C2/m Ni3Sn4(100) on Pnma YScO3(100)
functional: r²SCAN+rVV10 with HSE06 band edges
remark: this method failed a lab check: a barrier's change between two metals on one substrate
electron barrier: 2.65 eV
hole barrier: 3.65 eV

MoSi2(101)/CuScS2(11-20) stack
functional: r²SCAN+rVV10
shortest distance across: 2.21 Å
interface dipole: 0.914 eV

TaAs(101)/YVO4(100) stack
functional: r²SCAN+rVV10
shortest distance across: 2.02 Å
interface dipole: -0.0896 eV

Zn0.5625Cd0.4375Se/In0.5Ga0.5As on InP(110)
functional: HSE06 + spin-orbit coupling
remark: this method failed a lab check: barrier for electrons
electron barrier from the first layer into the second: -0.221 eV

Fm-3m Al(111) on Fd-3m Mg2GeO4(111), fit 2
functional: r²SCAN+rVV10 with HSE06 band edges
remark: this method failed a lab check: a barrier's change between two metals on one substrate
electron barrier: 2.15 eV
hole barrier: 3.10 eV

Si3Ge(110) [diamond structure (100)]/CaZrO3(010) stack, coincidence cell 2
functional: r²SCAN+rVV10
work of separation: 1.70 J/m²
shortest distance across: 1.66 Å
interface dipole: 1.63 eV

P63/mmc Cd(10-10) on P63cm YInO3(11-20)
functional: r²SCAN+rVV10
remark: this method failed a lab check: work of separation
work of separation: 0.870 J/m²

BaZnO2(10-10)/Ge(111) stack, coincidence cell 3
functional: r²SCAN+rVV10
work of separation: 1.47 J/m²
shortest distance across: 1.78 Å
interface dipole: -1.49 eV